step Si3H8* + Cl* → SiH3SiH2SiH2* + HCl* on TaSi2(10-12) with Si termination by r2SCAN+rVV10//rev-vdW-DF2 (remark: not checked against measurements) → reaction energy (each species adsorbed separately) 0.52 eV
gas-phase reaction Sc(SiMe3)3 → Sc(SiMe3)2 + SiMe3 by ωB97M(2)//PBE0-D3(BJ) (remark: not checked against measurements) → bond dissociation enthalpy at 298 K 210.7 kJ/mol
gas-phase reaction ZrCl4(py) → ZrCl4 + pyridine, py: pyridine by a collision-limit estimate on ωB97M-V//PBE0-D3(BJ) (remark: not checked against measurements) → log10 of an upper bound on the high-pressure rate constant in s⁻¹ (200 °C) 7.3, log10 of an upper bound on the high-pressure rate constant in s⁻¹ (300 °C) 9.1, log10 of an upper bound on the high-pressure rate constant in s⁻¹ (400 °C) 10.4
low-density amorphous InGaZnO4 (5.53 g/cm³), In atom (neighbours O at 2.08, 2.10, 2.19, 2.20, 2.21 and 2.56 Å; nearest metal In at 3.26 Å), defect-free, quenched sample 5 by HSE06 ΔSCF on r2SCAN geometries (remark: not checked against measurements; a learned potential made the glass) → core-level In 3d binding-energy shift (relative to its element's mean in the defect-free film) -0.45 eV
a-SiO2 with 4.1 OH/nm², etch step (*O)2SiF2 + HCl(g) → (*O)SiClF2 + *OH (HCl breaking the Si-O back bond; once the site has reacted with 1 HF), at a site where one Si atom starts bonded to F at 1.57, F at 1.58, O at 1.59, O at 1.61 Å, 1.45 nm² cell by r2SCAN+rVV10 (remark: this method missed its lab check on barriers; one patch of a glass that a learned potential made; one site of one small amorphous model; the surface is metastable, as it has a lower form) → activation barrier (from the adsorbed state) 1.33 eV, transition-state energy (relative to the separated reactants) 0.92 eV, reverse barrier 0.94 eV
interstitial Cl in amorphous In-Ga-Zn oxide (In:Ga:Zn = 3:2:1), at a site where it rests at charge -1 as a chloride ion, with Cl bonded to In at 2.66 Å, In at 2.75 Å, Fermi level at the conduction band minimum, against ½Cl2 by HISS (remark: a learned potential made the glass; not checked against measurements; one site in one model; includes a lasting rearrangement of the glass) → formation energy (charge -1) -0.32 eV
a free-standing (001) film of 8 cation layers cut from tetragonal (P42/nmc) ZrO2, indexed on a 3.6 × 3.6 × 5.2 Å cell, with 2 H2O taken up on each face per 26 Å² cell by r2SCAN on r2SCAN+rVV10 geometries (remark: not checked against measurements; it may have no barrier to the lower form; sensitive to the arrangement of H; only metastable) → magnitude of the difference between its faces' vacuum levels 0.01 eV
a shorted capacitor of polar (Pca21) ZrO2 (001) between Ta-ended TaC(111) electrodes, 8 cation planes thick, rock-salt TaC strained to fit the film, abrupt single-domain model, polarization counted from cubic fluorite by PBEsol with a finer k-mesh on r2SCAN+rVV10 geometries (remark: the same calculation in r2SCAN+rVV10 missed its lab check; includes any change in the interface's bonding) → change in the electron barrier on polarization switching (pointing away from the electrode minus toward it) -0.52 eV
gas-phase dissociative electron attachment e⁻ + NHMe → CH3 + NH⁻, parent molecule: methylaminyl radical by CCSD(T)//ωB97X-D3(BJ) (remark: not checked against measurements) → thermochemical threshold energy at 0 K 2.94 eV
Au2Be in I4/mmm, r2SCAN structure by LAK + Boltzmann transport with a constant mean free path (remark: not checked against measurements) → transverse orbital magnetoresistance Δρ/ρ (averaged over three axes, with field times mean free path at 100 T nm) 1.4 %, transverse orbital magnetoresistance Δρ/ρ (averaged over three axes, with field times mean free path at 1000 T nm) 30 %, longitudinal orbital magnetoresistance Δρ/ρ (averaged over three axes, with field times mean free path at 100 T nm) 0.58 %, longitudinal orbital magnetoresistance Δρ/ρ (averaged over three axes, with field times mean free path at 1000 T nm) 9.2 %
gas-phase reaction Rh(acac)(cod) → Rh(cod) + acac, acac: acetylacetonato, cod: 1,5-cyclooctadiene by PBE0-D3(BJ) (remark: not checked against measurements) → bond dissociation enthalpy at 298 K 410.7 kJ/mol, reaction entropy at 298 K and 1 bar 227 J/(mol K)
a free-standing (-101) film of 8 cation layers cut from monoclinic (P21/c) Hf0.5Zr0.5O2, Hf and Zr in alternate planes, with 3 HCl taken up on each face per 35 Å² cell by r2SCAN+rVV10 (remark: not checked against measurements) → surface energy (mean of both faces, relative to the crystal and free HCl at 0 K) -0.26 J/m², energy relative to the bulk monoclinic (P21/c) phase and free HCl at 0 K -70.4 meV per cation, energy change from the bare film (per HCl taken up, negative if favorable) -1.446 eV